First-principles data

When Zn2SnO4 (P4122) doped to 3.1×10²¹ cm⁻³ with Ta on the Zn sublattice (12.5% of sites) (periodic array of neutral dopants, site beside 6 O, at the undoped r2SCAN lattice, site symmetry 1, no spin-orbit coupling) is calculated with TASK on r2SCAN geometries (remark: not checked against measurements; its carriers are neither clearly free nor bound), the conduction-band velocity normalised to the undoped value, after correction for supercell folding, at the energy to which one electron per dopant would fill the band is 0.86, the conduction-band unfolding weight at the nominal Fermi energy for one electron per impurity is 63 %, the Ta character of the conduction band at the Fermi level corresponding to one electron per dopant is 11 % and the projected weight of the undoped conduction band on the atom to be replaced, at the level one electron per dopant would reach is 1.6 %. When an extra Sn atom in organosilicate glass (SiCOH) with one methyl group to three Si (charge 0, mean over cells' lowest sites) is calculated with r²SCAN (remark: not checked against measurements; the glass is a bond-switching model), the solution energy relative to bulk Sn is 2.20 eV and the solution energy relative to a free Sn atom is -0.92 eV. We ran r2SCAN-D4//ωB97X-D3(BJ) on the gas-phase oxidative addition CuCp + H2O → CuHCp(OH) (remark: the same calculation in ωB97M-V missed its lab check on transition metals' reaction enthalpies) and found that its H(products) − H(reactants) at 298 K is -15.7 kJ mol⁻¹. We ran r²SCAN on cleavage through a sheet of Zr on Rh sites in the (111) plane of Rh (Fm-3m) (4.0 Zr per nm² or 1 per 4 primitive cells of the plane, neutral cell, cut between atomic planes 2.19 Å apart, with Zr on the relaxed surface after cleaving) (remark: r2SCAN probably overstates the clean faces' magnetism) and found that its q_Bader(Zr) is 1.65 e, its minimum Zr-Rh distance is 2.695 Å and its Zr height above the topmost host atom is 0.20 Å. We ran ωB97M-V//ωB97X-D3(BJ) on the gas-phase conversion of IrCl(CO)3 to Ir(SiCl3)(CO)3 via silylation by Si2Cl6 with release of SiCl4 (remark: not checked against measurements) and found that its H(products) − H(reactants) at 298 K is -81.3 kJ mol⁻¹, its Gibbs free energy of reaction at 100 °C and 1 bar is -78.7 kJ mol⁻¹, its Gibbs free energy of reaction at 200 °C and 1 bar is -78.5 kJ mol⁻¹, its Gibbs free energy of reaction at 300 °C and 1 bar is -78.4 kJ mol⁻¹ and its Gibbs free energy of reaction at 400 °C and 1 bar is -78.3 kJ mol⁻¹. We ran RPBE on r2SCAN geometries on interstitial Ge in VN (P-6m2) (remark: not checked against measurements; it pushes an atom of N off its site) and found that its solution energy of Ge relative to bulk Ge is 11.21 eV. We ran optB88-vdW//rev-vdW-DF2 on the reaction Al(C2H5)2(EtCp)* → Al(C2H5)(EtCp)* + C2H5* on Al-terminated Ni2Al3(10-11) (remark: the same calculation in rev-vdW-DF2 missed its lab check) and found that its transition-state energy relative to the gas-phase reactant is -1.43 eV. When the recoil ejection of Ir from the surface of clean Ir(100) (kick along the outward normal to the Ir atom, which has 8 Ir-Ir bonds to the surface and is outermost, 1.18 nm² cell at 0 K, one trajectory after a recoil of 9.032 eV) is calculated with r2SCAN molecular dynamics, the peak pull-back force F_max(Ir) is 3.24 eV/Å, the upward displacement of the Ir atom at maximum force is 0.51 Å, the off-normal flight angle at the point of Ir escape is 0 °, the lateral kinetic energy of the Ir atom as it clears the surface is 0.00 eV, the slab kinetic energy as the Ir atom clears the surface is 0.30 eV and the maximum atomic displacement in the slab as the Ir atom clears the surface is 0.13 Å. We ran PBE0-D3(BJ)/SMD//B3LYP-D4 on Si–O bond cleavage in SiF3-OSi(OH)3 (a cluster model of SiO2) by HF2⁻ in aqueous solution (no further explicit waters, etchant at 1 mol/L, associative path) (remark: this method missed its lab check; with so few waters the barrier may be far off) and found that its Gibbs free energy of activation ΔG‡ at 25 °C for the greatest climb from the reactants or any previously reached minimum is 60.5 kJ mol⁻¹ and its log₁₀(k_TST/s⁻¹) per bond (25 °C, [etchant] = 1 M) is 2.2. When an O atom (bonded to 2 Ga and 1 Zn; 3.13 Å from the defect) at an O vacancy (charge +2; the missing O was bonded to 2 Ga and 1 Zn; nearest metals Ga at 2.1 Å, Zn at 2.1 Å, Ga at 2.5 Å, Zn at 2.8 Å and Ga at 3.1 Å) in amorphous GaZnO_x (Ga/Zn = 2/1) is calculated with r²SCAN (remark: not checked against measurements; a learned potential made the glass; includes a lasting rearrangement of the glass; without the cell's charged background, about 0.2 eV higher per unit of positive charge; with the core hole its sign may differ), the O 1s binding energy shift in the initial-state approximation, relative to the O mean in the pristine film is 0.11 eV and the O 1s BE shift (initial state only, same atom, defective minus pristine) is 0.08 eV. When a substitutional Ti impurity at the Hf site (TiHf) in hafnium zirconate (P2_1) (an ordered alloy) is calculated with DD-RSH-CAM, the shortest Ti–O separation, defect charge -4 is 2.15 Å and the off-center distance of the Ti dopant, charge state -4 is 0.52 Å. When an O atom (bonded to 3 Ga; 2.81 Å from the defect) at an O vacancy holding one H (charge +1; as H on metal; the missing O was bonded to 1 In and 2 Ga; nearest metals Ga at 1.8 Å, Ga at 2.2 Å, In at 3.3 Å, In at 3.4 Å and Ga at 3.5 Å) in amorphous In-Ga-Zn oxide (In:Ga:Zn = 1:2:1) is calculated with HSE06 on r2SCAN geometries (remark: such values missed their lab check; a learned potential made the glass), the ¹⁷O quadrupolar coupling constant C_Q is 5.72 MHz. When MoPt2-type Pt2W is calculated with RPBE + Boltzmann transport (remark: the same calculation in r2SCAN missed its lab check), the phonon-limited electrical resistivity along a at 295 K is 9.86 μΩ-cm, the electron-phonon resistivity at 295 K along [010] is 20.9 μΩ-cm, the electron-phonon resistivity at 295 K along [001] is 38.7 μΩ-cm and the average electrical resistivity over crystal directions at 295 K, phonon scattering only is 17.1 μΩ-cm. When the H2O2-induced oxidation in water of the In–As linkage in an In(OH)2(H2O)–AsH2 cluster representing InAs (6 further explicit waters, etchant at 1 mol/L, multistep oxidation) is calculated with ωB97M-V/C-PCM//B3LYP-D4 (remark: this method missed its lab check; probably too high, as this functional overestimates saddles with a long O-O bond; the metal has fewer neighbors than in many solids, so may react far more easily than its film; the metal may hold too few waters; ωB97M-V's barriers on metals are below measured ones), the Gibbs free energy of activation ΔG‡ at 25 °C for the greatest climb from the reactants or any previously reached minimum is 115.4 kJ mol⁻¹ and the log₁₀(k_TST/s⁻¹) per bond (25 °C, [etchant] = 1 M) is -7.4. When a freestanding (001)-oriented rutile GeO2 (P42/mnm) film 10 cation layers thick (2×2 cell, with 4 HF taken up on each face per 78 Å² cell) is calculated with r2SCAN+rVV10 (remark: not checked against measurements), the average bond length in cation layer 1 from the surface (averaged over both surfaces) is 1.803 Å, the average bond length in cation layer 2 from the surface (averaged over both surfaces) is 1.877 Å, the average bond length in cation layer 3 from the surface (averaged over both surfaces) is 1.888 Å, the average bond length in cation layer 4 from the surface (averaged over both surfaces) is 1.888 Å and the average bond length in cation layer 5 from the surface (averaged over both surfaces) is 1.887 Å. We ran r2SCAN+rVV10 on the band of the bend of OH bonded to Hf and three Mg (one mode per cell) at the reacting site after the step O-H* + Hf(NMe2)4 → O-Hf(NMe2)3* + HNMe2 on MgO(111) with a bridging OH density of 13.1 nm⁻² (0.9 nm² cell) (remark: not checked against measurements; the product may have lower forms) and found that its IR intensity per cell with the field normal to the surface is 43 km/mol. We ran r²SCAN on an O atom (bonded to 2 In and 1 Ga; 2.31 Å from the defect) at an O vacancy holding one H (charge -1; as H on metal; the missing O was bonded to 1 In, 2 Ga and 1 Zn; nearest metals Ga at 1.6 Å, Ga at 1.8 Å, Zn at 2.5 Å, In at 2.8 Å and Ga at 3.3 Å) in a-InGaZnO (In:Ga:Zn = 2:3:1) (remark: not checked against measurements; a learned potential made the glass; metals trap two of the electrons, and in HSE06 such forms are almost never as stable as charge +1; without the cell's charged background, about 0.2 eV higher per unit of positive charge; with the core hole its sign may differ) and found that its O 1s binding energy shift in the initial-state approximation, relative to the O mean in the pristine film is 0.14 eV and its O 1s BE shift (initial state only, same atom, defective minus pristine) is 0.17 eV. We ran GGA-PBEsol on the band of the symmetric La-O stretch of OH bonded to Hf and two La (mixed with the antisymmetric La-O stretch of O bonded to Hf and three La; skeletal bend at Hf bonded to two Cl and four O; one mode per cell) at the reacting site after the step O-HfCl3* + H2O → O-HfCl2(OH)* + HCl (earlier: HfCl4 binds at O-H and loses Cl as HCl) on hydroxylated hexagonal La2O3(0001), with 10.0 OH per nm² (1.2 nm² cell) (remark: one of several forms of this termination; the product may have lower forms) and found that its average length of the stretching bonds is 2.503 Å. We ran r2SCAN+rVV10 on the reaction Ti-O + NH3 → Ti-NH2 + H-O of one molecule with one Ti-O bond in amorphous-phase SrTiO3 (at one 1.83 Å bond picked as typical, with the attacked Ti bonded to 5 O, and the leaving O to 2 Ti and 2 Sr at angles of 90°, 94° and 129° to the bond) (remark: not checked against measurements; a learned potential made the glass; other bonds change too; the search is unsure in glasses with a metal) and found that its pre-reactive complex energy relative to the separated reactants (free molecule and empty glass) is 0.62 eV. We ran r2SCAN+rVV10 on a top Sn atom (originally bonded to 6 F) carrying 3 acnac (the surface has 3 F fewer; acnac = 4-iminopent-2-en-2-olate) on SnF4(001) (1.65 nm² cell) (remark: a state may be metastable) and found that its q_Bader(Sn) is 2.54 e, its total Bader charge of the ligands is -1.24 e, its outward displacement of the Sn atom is 2.86 Å, its shortest surface bond of the Sn atom is 2.11 Å and its number of remaining Sn–surface bonds is 1. We ran rev-vdW-DF2 on solid Hf(C15H39N4Si3)(Me) (C15H39N4Si3 has SMILES C[Si](C)(C)[N-]CCN(CC[N-][Si](C)(C)C)CC[N-][Si](C)(C)C) (molecular crystal, space group Pbca, 8 formula units per primitive cell, hypothetical packing copied from the Zr analogue) and found that its density is 1.477 g/cm³, its smallest unit cell dimension is 15.778 Å, its middle lattice constant is 17.580 Å and its longest lattice parameter is 17.940 Å. When a defect pair of the Ni interstitial and a substitutional Ga dopant (Ni_i–Ga_Si) in elemental silicon-I (in its lowest form at each charge) is calculated with r²SCAN, the V_rel (q = 0) is 8.8 Å³, the biaxial strain coefficient of the defect formation energy ((001) plane, tensile positive), lowest value over all orientations, charge state 0 is -82 meV/%, the biaxial strain coefficient of the defect formation energy ((001) plane, tensile positive), highest value over all orientations, charge state 0 is -38 meV/%, the rate of change of the formation energy with uniaxial-stress tensile strain along [110], q = 0, lowest value over orientations is -54 meV/% and the strain derivative of the defect formation energy for uniaxial stress along [110] (tensile strain positive), charge state 0, maximum over defect orientations is 19 meV/%. We ran r²SCAN on Gd-doped antipolar orthorhombic Pbca HfO2 with 6.25% Gd on the cation sites and 1.56% charge-compensating O vacancies on the O sites (clamped to the polar phase's (111) plane at +2% biaxial strain, in its own lowest orientation, one quasi-random Hf30Gd2O63 cell) (remark: not checked against measurements) and found that its pseudocubic short-axis length is 5.107 Å, its intermediate-length cell edge in the pseudocubic setting is 5.127 Å and its largest pseudocubic lattice parameter is 5.281 Å. When a Ga atom (with a share of the trapped electrons; neighbours O at 1.86, 1.90 and 1.91 Å; nearest metal Zn at 2.40 Å; 1.45 Å from the defect) at an O vacancy (charge 0; the missing O was bonded to 1 Ga and 3 Zn; nearest metals Ga at 1.4 Å, Zn at 1.7 Å, Zn at 2.0 Å, Zn at 2.3 Å and Zn at 3.4 Å) in amorphous Ga-Zn oxide (Ga:Zn = 1:5) is calculated with LAK ΔSCF on r2SCAN geometries (remark: not checked against measurements; a learned potential made the glass), the EB(Ga 2p) − ⟨EB(Ga 2p, defect-free film)⟩ is -0.61 eV.